Computed values

| Compound | Space group | Case | Functional | Remark | Result |
|---|---|---|---|---|---|
| GdPdSi3 | P2/m | - | Meep, on r2SCAN+rVV10 | - | wire-grid extinction ratio at 193 nm 19.0 dB; wire-grid transmittance at 193 nm 30 % |
| Ca3Ti2O7 | Cmcm | - | Meep, on r2SCAN with the gap of HSE06 | - | wire-grid extinction ratio at 193 nm 26.9 dB; wire-grid transmittance at 193 nm 29 % |
| O6 Sc3 V1 | Ia-3 | gap: HSE06, wavelength: 193, period: 100, width: 30, height: 150 | Meep, on r2SCAN+U with the gap of HSE06 | - | wire-grid extinction ratio at 193 nm 7.4 dB; wire-grid transmittance at 193 nm 53 % |
| Sb1 Se4 Te1 | P-1 | - | Meep, on r2SCAN+rVV10 with the gap of HSE06 | - | wire-grid extinction ratio at 193 nm 20.5 dB; wire-grid transmittance at 193 nm 27 % |
| Cu3 La2 Pt1 | Imm2 | - | Meep, on r2SCAN | - | wire-grid extinction ratio at 193 nm 13.1 dB; wire-grid transmittance at 193 nm 26 % |
| Mg1 Tb1 | Fd-3m | - | Meep, on r2SCAN | - | wire-grid extinction ratio at 193 nm 4.3 dB; wire-grid transmittance at 193 nm 23 % |
| Al4 Co5 Ge1 | R-3m | gap: HSE06, wavelength: 193, period: 100, width: 30, height: 150 | Meep, on r2SCAN | - | wire-grid extinction ratio at 193 nm 29.3 dB; wire-grid transmittance at 193 nm 28 % |
| Ni5 Se8 | F-43m | - | Meep, on r2SCAN+rVV10 | - | wire-grid extinction ratio at 193 nm 21.7 dB; wire-grid transmittance at 193 nm 29 % |
| GeSiTe3 | P-31m | - | Meep, on r2SCAN | - | wire-grid extinction ratio at 193 nm 15.6 dB; wire-grid transmittance at 193 nm 31 % |
| Nd6 O12 Ta1 | P-1 | - | Meep, on r2SCAN with the gap of HSE06 | - | wire-grid extinction ratio at 193 nm 14.0 dB; wire-grid transmittance at 193 nm 30 % |
| Hf3PSe3 | Pm-3m | gap: HSE06, wavelength: 193, period: 100, width: 30, height: 150 | an index that was given by hand | with an index that was given by hand | wire-grid extinction ratio at 193 nm 22.6 dB; wire-grid transmittance at 193 nm 30 %; film's refractive index n at 193 nm 1.83; film's extinction coefficient k at 193 nm 2.08 |
| SrCuSbOSe2 | P21/m | - | Meep, on r2SCAN+rVV10 with the gap of HSE06 | - | wire-grid extinction ratio at 193 nm 22.5 dB; wire-grid transmittance at 193 nm 29 % |
| Ba3 Ca1 Ir2 O9 | P-3m1 | - | Meep, on r2SCAN | - | wire-grid extinction ratio at 193 nm 42.2 dB; wire-grid transmittance at 193 nm 17 % |
| In3GaSb4 | P-43m | - | Meep, on r2SCAN+rVV10 with the gap of HSE06 | - | wire-grid extinction ratio at 193 nm 11.3 dB; wire-grid transmittance at 193 nm 29 % |
| Cu1 Sc2 Si3 | P6/mmm | - | Meep, on r2SCAN | - | wire-grid extinction ratio at 193 nm 19.9 dB; wire-grid transmittance at 193 nm 34 % |
| Ba2 Ga7 Pd1 | P-4m2 | - | Meep, on r2SCAN | - | wire-grid extinction ratio at 193 nm 9.1 dB; wire-grid transmittance at 193 nm 26 % |
| Cu2 La1 O4 | C2/c | - | Meep, on r2SCAN+U with the gap of HSE06 | - | wire-grid extinction ratio at 193 nm 11.6 dB; wire-grid transmittance at 193 nm 46 % |
| O4 V1 Zn2 | Imma | gap: G0W0, wavelength: 193, period: 100, width: 30, height: 150 | Meep, on r2SCAN with the gap of VASP's G0W0@r2SCAN | - | wire-grid extinction ratio at 193 nm 30.5 dB; wire-grid transmittance at 193 nm 28 % |
| NiCoO3 | R-3 | - | Meep, on r2SCAN | - | wire-grid extinction ratio at 193 nm 12.7 dB; wire-grid transmittance at 193 nm 24 % |
| Cu1 Fe2 O12 V3 | P-1 | - | Meep, on r2SCAN+U with the gap of HSE06 | - | wire-grid extinction ratio at 193 nm 35.7 dB; wire-grid transmittance at 193 nm 29 % |
| Pr4GeSbTe2 | P2/m | - | Meep, on r2SCAN+rVV10 | - | wire-grid extinction ratio at 193 nm 18.6 dB; wire-grid transmittance at 193 nm 30 % |
| Ba1 Ge1 S3 | P21/c | gap: HSE06, wavelength: 193, period: 100, width: 30, height: 150 | an index that was given by hand | with an index that was given by hand | wire-grid extinction ratio at 193 nm 41.4 dB; wire-grid transmittance at 193 nm 29 %; film's refractive index n at 193 nm 2.17; film's extinction coefficient k at 193 nm 1.10 |
| delafossite CuFeO2 | - | gap: HSE06, wavelength: 193, period: 100, width: 30, height: 150 | an index that was given by hand | with an index that was given by hand | wire-grid extinction ratio at 193 nm 38.8 dB; wire-grid transmittance at 193 nm 28 %; film's refractive index n at 193 nm 2.10; film's extinction coefficient k at 193 nm 1.19 |
| Ag5Cr2F12 | P-1 | gap: HSE06, wavelength: 193, period: 100, width: 30, height: 150 | Meep, on r2SCAN | - | wire-grid extinction ratio at 193 nm 5.6 dB; wire-grid transmittance at 193 nm 68 % |